Calculated properties

Crystal & Space group & Functional & E_f [eV/atom] \\
\hline
TiGeO2 & P2/m & r2SCAN+U & -2.3 \\